Simulation summary

| Formula | Space group | System | Method | Remark | Result |
|---|---|---|---|---|---|
| fcc Ir | - | vacancy-mediated tantalum diffusion on the iridium sublattice, path: the lowest for long-range travel | DFT-r2SCAN | - | E$_{m}$ 2.64 eV |
| cubic TiC | - | vacancy-mediated boron diffusion on the carbon sublattice, path: the lowest for long-range travel | DFT-PBEsol | not checked against measurements | E$_{m}$ 2.28 eV |
| the Al adatom on Al/Mo-terminated A15 Mo3Al(211) | - | ideal cut, lowest-energy termination | DFT-PBEsol | the same calculation in r2SCAN missed its lab check on pure metals' adatoms; this ideal face wouldn't be stable in equilibrium | E$_{m}$ (∥ [01-1]) 1.46 eV; diffusion barrier E$_{m}$ perpendicular to [01-1] 1.18 eV; migration energy perpendicular to [01-1] referenced to the lowest metastable state on the path 0.94 eV |
| diffusion of the Al self-interstitial along the coincidence interface of NiAl(110) with Si-terminated 3C-SiC(111) | - | near-coincidence 10:14 cell, rotated through 10.9°, SiC layer under 1.4% and -0.6% in-plane strain | DFT-r2SCAN | this method missed its lab check; an idealized interface; the defect's lowest form includes an antisite, and might come apart; a path might leave an antisite behind | activation energy for migration along [1-10] 1.42 eV |
| diamond-cubic Ge | Fd-3m | F migration by the interstitial mechanism, path: the lowest for long-range travel, charge -1 | DFT-PBEsol | - | E$_{m}$ 0.59 eV |
| Cu$_{3}$Al | Pmmn, orthorhombic | copper-site vacancy, axes labelled so that a is shorter than b | DFT-r2SCAN | this method missed its lab check on diffusion in compounds | energy barrier for migration in the a direction, E$_{m}$ 0.93 eV; Q$_{a}$ (E$_{f}$ + E$_{m}$), stoichiometric crystal at 300 °C 1.92 eV; b-axis migration barrier 0.90 eV; Q$_{b}$ (formation plus migration), stoichiometric composition at 300 °C 1.89 eV; migration barrier along the b axis relative to the lowest metastable state on the path 0.84 eV; c-axis migration barrier 0.95 eV |
| fcc Cu | - | helium hopping between interstitial positions, path: the lowest for long-range travel | RPBE | - | E$_{m}$ 0.06 eV |
| diffusion of the Rh vacancy in bulk RhAl | - | - | RPBE | the same calculation in r2SCAN missed its lab check | migration energy barrier 3.20 eV |
| TiB$_{2}$ | P6/mmm, hexagonal | titanium vacancy migration, host-atom diffusion | HSE06 on r2SCAN geometries | not checked against measurements; a hybrid on so coarse a k-mesh is unreliable in a metal; activation energies built on it missed their lab check | migration barrier within the (001) plane 6.30 eV |
| Rh_ad on Rh/Si-terminated RhSi(101) (MnP type) | - | lowest-energy surface reconstruction found within the (1×1) cell | DFT-PBEsol | the same calculation in r2SCAN missed its lab check on pure metals' adatoms | E$_{m}$ (∥ [010]) 1.18 eV; E$_{a}$ of diffusion ∥ [010], formation energy included, stoichiometric crystal at 300 °C 2.41 eV; diffusion barrier E$_{m}$ perpendicular to [010] 1.49 eV; E$_{a}$ of diffusion ⊥ [010], formation energy included, stoichiometric crystal at 300 °C 2.72 eV |
| Al | Fm-3m, cubic | vacancy-mediated manganese diffusion on the aluminum sublattice, path: the lowest for long-range travel | DFT-r2SCAN | - | E$_{m}$ 1.20 eV |
| Al$_{2}$Ti | Cmmm, orthorhombic | Ti_Al-V_Al pair, axes labelled so that a is shorter than b | DFT-r2SCAN | this method missed its lab check on diffusion in compounds; uses lower magnetic states in which it wasn't relaxed | c-axis migration barrier 1.39 eV; E$_{a}$ of diffusion along [001], formation energy included, stoichiometric material at 300 °C 4.21 eV |
| adatom of nickel on the CsCl-type NiAl(110) surface terminated by both Al and Ni atoms | - | unreconstructed | DFT-r2SCAN | this method missed its lab check on pure metals' adatoms; uses lower magnetic states in which it wasn't relaxed | E$_{m}$ (∥ [001]) 0.42 eV; E$_{a}$ of diffusion ∥ [001], formation energy included, stoichiometric crystal at 300 °C 1.92 eV; diffusion barrier E$_{m}$ perpendicular to [001] 0.42 eV; E$_{a}$ of diffusion ⊥ [001], formation energy included, stoichiometric crystal at 300 °C 1.92 eV |
| 4H-SiC | P63mc | Ge migration by the interstitial mechanism, path: the lowest for long-range travel within one plane, charge +2 | DFT-HSE06 | not checked against measurements | E$_{m}$ 2.19 eV |
| WSi$_{2}$ | I4/mmm, tetragonal | lithium diffusion via vacancies, replacing silicon, with a silicon-site vacancy as its partner | optB86b-vdW on r2SCAN geometries | not checked against measurements; activation energies built on it missed their lab check | migration barrier within the (001) plane 0.34 eV; upper bound on the 3D migration barrier 2.05 eV; E$_{saddle}$,max (solute hops) − E$_{min}$ (solute–vacancy pair) 0.30 eV |
| Ta$_{2}$C | P-3m1, trigonal | copper hopping between interstitial positions | optB86b-vdW on r2SCAN geometries | not checked against measurements | migration barrier within the (001) plane 3.17 eV; upper bound on the 3D migration barrier 4.36 eV; E$_{sol}$ of Cu at the highest saddle point (μ_Cu = E$_{bulk}$) 7.27 eV |
| ordered Hf$_{0.5}$Zr$_{0.5}$O$_{2}$ | Pc, monoclinic | sulfur hopping between interstitial positions, an ordered alloy, path: the lowest for long-range travel along one line, charge +2 | DFT-PBEsol | not checked against measurements | E$_{m}$ 1.39 eV |
| the W adatom on Si-terminated W5Si3-type W5Si3(110) | - | ideal cut | DFT-PBEsol | the same calculation in r2SCAN missed its lab check on pure metals' adatoms; its lowest form is W on Si's site plus Si adatom; a lower path may exist; another, rearranged cut of this plane is lower | E$_{m}$ (∥ [001]) 1.49 eV; E$_{a}$ of diffusion ∥ [001], formation energy included, stoichiometric crystal at 300 °C 2.77 eV; height of the saddle point above the unreconstructed defect for motion along [001] 0.79 eV; diffusion barrier E$_{m}$ perpendicular to [001] 1.51 eV; E$_{a}$ of diffusion ⊥ [001], formation energy included, stoichiometric crystal at 300 °C 2.78 eV; saddle-point energy for hopping across [001], referenced to the unreconstructed defect 0.80 eV |
| diffusion of the interstitial N along the (211) twin boundary in θ-CuAl2 | - | - | DFT-PBEsol | not checked against measurements | activation energy for migration along [01-1] 1.55 eV; in-plane diffusion barrier ⊥ [01-1] 1.55 eV; migration barrier along the easiest direction, referenced to bulk -0.01 eV; migration barrier in the easiest direction minus the bulk's, plus the segregation energy -0.24 eV |
| RuAl | Pm-3m, cubic | interstitial ruthenium | DFT-PBEsol | the same calculation in r2SCAN missed its lab check on diffusion in compounds; uses lower magnetic states in which it wasn't relaxed | E$_{m}$ 0.11 eV; diffusion activation energy Q, E$_{f}$ + E$_{m}$, stoichiometric composition at 300 °C 5.60 eV |
| body-centered cubic Nb | - | carbon hopping between interstitial positions, path: the lowest for long-range travel | DFT-r2SCAN | an unconfirmed saddle | E$_{m}$ 1.39 eV |
| diffusion of the pair of substitutional Cr and a vacancy on Al sites along the (01-12) twin boundary in corundum Al2O3 | - | q = -3 e | DFT-HSE06 | not checked against measurements; no finite-size charge correction | activation energy for migration along [2-1-10] 1.64 eV; activation energy for migration along [01-1-1] 2.28 eV; migration barrier along the easiest direction, referenced to bulk -1.34 eV |
| rocksalt TiN | Fm-3m, cubic | vacancy-mediated rhenium diffusion on the titanium sublattice, path: the lowest for long-range travel | DFT-r2SCAN | not checked against measurements | E$_{m}$ 4.08 eV |
| diffusion of the Mo self-interstitial along the coincidence interface of tetragonal MoSi2(110) with Si-terminated 3C-SiC(111) | - | matched at 4:9 surface cells, rotated by 0.1°, SiC strained by -2% and -2.3% | DFT-r2SCAN | this method missed its lab check; an idealized interface; the defect's lowest form includes an antisite, and might come apart; may depend on the cell's width | activation energy for migration along [-111] 2.52 eV; in-plane diffusion barrier ⊥ [-111] 2.52 eV; migration barrier along the easiest direction, referenced to bulk 1.14 eV; migration barrier in the easiest direction minus the bulk's, plus the segregation energy -4.41 eV |
| CuAu-I ordered In$_{0.5}$Ga$_{0.5}$As | - | zirconium hopping between interstitial positions, an ordered alloy, path: the lowest for long-range travel within one plane, charge +2 | DFT-PBEsol | not checked against measurements | E$_{m}$ 0.93 eV; volume of migration, defined as +∂E$_{m}$/∂p -11.6 Å³; ∂E$_{m}$/∂ε$_{biax}$ in the (001) plane, tensile strain positive 62 meV/%; min. dE_m/dε over orientations (uniaxial stress ∥ [100], tetragonal cell, tensile ε > 0) 27 meV/%; maximum strain derivative of the migration barrier over orientations, for tensile strain under uniaxial stress along [100] of the tetragonal cell 30 meV/% |
| 2H-AlN | - | helium hopping between interstitial positions, path: the lowest for long-range travel along one line, charge 0 | DFT-PBEsol | not checked against measurements | E$_{m}$ 1.65 eV; volume of migration, defined as +∂E$_{m}$/∂p 2.0 Å³; ∂E$_{m}$/∂ε$_{biax}$ in the (001) plane, tensile strain positive -126 meV/%; strain sensitivity of the diffusion (migration) barrier, ∂E$_{m}$/∂ε, uniaxial stress along [100], tension positive -44 meV/% |
| VN | P-6m2 | W migration by the vacancy mechanism, on V's site, paired with a vacancy of V | PBEsol on r2SCAN geometries | not checked against measurements; activation energies built on it missed their lab check | E$_{m}$ along [001] 3.65 eV; upper bound on the 3D migration barrier 4.16 eV; E$_{saddle}$,max (solute hops) − E$_{min}$ (solute–vacancy pair) 3.65 eV |
| TiAl$_{3}$ | I4/mmm, tetragonal | zirconium diffusion via vacancies, replacing aluminum, with an aluminum-site vacancy as its partner | RPBE on r2SCAN geometries | not checked against measurements; an upper bound; activation energies built on it missed their lab check | migration barrier within the (001) plane 1.62 eV; upper bound on the 3D migration barrier 2.28 eV; E$_{saddle}$,max (solute hops) − E$_{min}$ (solute–vacancy pair) 1.13 eV |
| Al vacancy on Al/V-terminated D022 Al3V(112) | - | unreconstructed | RPBE | the same calculation in r2SCAN missed its lab check on pure metals' adatoms; its lowest form is V vacancy plus V on Al's site; uses lower magnetic states in which it wasn't relaxed; this ideal face wouldn't be stable in equilibrium | E$_{m}$ (∥ [11-1]) 1.39 eV; E$_{a}$ of diffusion ∥ [11-1], formation energy included, stoichiometric crystal at 300 °C 2.53 eV; energy barrier for migration parallel to [11-1] from the lowest metastable minimum on the path 1.00 eV; diffusion barrier E$_{m}$ perpendicular to [11-1] 1.09 eV; E$_{a}$ of diffusion ⊥ [11-1], formation energy included, stoichiometric crystal at 300 °C 2.24 eV; migration energy perpendicular to [11-1] referenced to the lowest metastable state on the path 0.71 eV |
| diffusion of the interstitial N along the Σ5 (310)[001] symmetric tilt grain boundary in CsCl-type IrAl | - | - | DFT-PBEsol | not checked against measurements | activation energy for migration along [001] 0.44 eV; activation energy for migration along [1-30] 2.89 eV; migration barrier along the easiest direction, referenced to bulk -0.05 eV; migration barrier in the easiest direction minus the bulk's, plus the segregation energy -2.77 eV |
| ferroelectric orthorhombic HfO$_{2}$ | - | vacancy-mediated carbon diffusion on the oxygen sublattice, path: the lowest for long-range travel along one line, charge -2 | DFT-HSE06 | not checked against measurements | E$_{m}$ 3.16 eV |
| alpha-quartz SiO$_{2}$ | - | copper hopping between interstitial positions, path: the lowest for long-range travel along one line, charge +1 | DFT-r2SCAN | not checked against measurements | E$_{m}$ 0.05 eV; volume of migration, defined as +∂E$_{m}$/∂p 1.0 Å³; ∂E$_{m}$/∂ε$_{biax}$ in the (001) plane, tensile strain positive -6 meV/%; lower limit over orientations of the slope of hopping barrier versus tensile strain, uniaxial loading along [100] -22 meV/%; maximum strain derivative of the migration barrier over orientations, uniaxial stress along [100] (tensile strain positive) 8 meV/% |